TiNbMo<sub>2</sub>N<sub>4</sub> (space group P-6m2) by v2-sregTM → density of states N(E) averaged over approximately E<sub>F</sub> ± 0.4 eV 0.386 states/eV per atom
Ti<sub>10</sub>PdPt (space group C2/m) by HSE → density of states N(E) averaged over approximately E<sub>F</sub> ± 0.4 eV 0.775 states/eV per atom, G<sub>VRH</sub> 53.10 GPa, Young's modulus (Voigt–Reuss–Hill average) 141.7 GPa, Poisson's ratio (Hill) 0.334, polycrystalline longitudinal sound velocity 5.689 km s⁻¹, transverse sound velocity v<sub>t</sub> of the polycrystalline aggregate 2.838 km s⁻¹
Mg<sub>2</sub>Ti<sub>3</sub>AlS<sub>8</sub> (space group R-3m) by GGA-PBEsol → density of states N(E) averaged over approximately E<sub>F</sub> ± 0.4 eV 0.560 states/eV per atom, spin polarisation in the vicinity of the Fermi level 23.91 %, maximum atom-resolved spin moment 0.386 μ_B
VMoSb4 (space group Cm), W substituting for Mo, 1 in 6 by GGA-PBEsol → density of states N(E) averaged over approximately E<sub>F</sub> ± 0.4 eV 0.523 states/eV per atom
WRu<sub>3</sub>Ge<sub>4</sub> (space group R3), neutral point defect Ge<sub>W</sub>, 32-atom supercell by OFR2 → density of states N(E) averaged over approximately E<sub>F</sub> ± 0.4 eV 0.550 states/eV per atom
Pt<sub>4</sub>PdCu<sub>7</sub> (space group P-3m1), point defect Cd<sub>Cu</sub> (site 1 of 4), with 3.57% cadmium by r²SCAN → density of states N(E) averaged over approximately E<sub>F</sub> ± 0.4 eV 0.382 states/eV per atom
Zr8CO3 (space group C2/m), neutral Zr vacancy (site 2 of 3), 36-atom cell by r²SCAN → density of states N(E) averaged over approximately E<sub>F</sub> ± 0.4 eV 0.589 states/eV per atom
tantalum disulfide (space group R-3m), point defect Sc<sub>Ta</sub>, with 8.33% scandium by r2SCAN+D3(BJ) (remark: doubtful: the cells may differ in a second way, such as a distortion that only some of them made, so their differences needn't come from the stated change) → density of states N(E) averaged over approximately E<sub>F</sub> ± 0.4 eV 0.307 states/eV per atom
Ti5Ge3 (space group P63/mcm) by GGA-PBEsol → density of states N(E) averaged over approximately E<sub>F</sub> ± 0.4 eV 0.738 states/eV per atom
SrCuSi<sub>3</sub> (space group I4mm), neutral point defect V<sub>Si</sub> (4-fold site), 25-atom supercell by HSE → density of states N(E) averaged over approximately E<sub>F</sub> ± 0.4 eV 0.224 states/eV per atom
Sc<sub>3</sub>AgAu<sub>2</sub>Al<sub>3</sub> (space group P31c) by HSE → density of states N(E) averaged over approximately E<sub>F</sub> ± 0.4 eV 0.238 states/eV per atom
La<sub>4</sub>SnSb<sub>2</sub> (space group I-42d) by GGA-PBEsol → density of states N(E) averaged over approximately E<sub>F</sub> ± 0.4 eV 0.859 states/eV per atom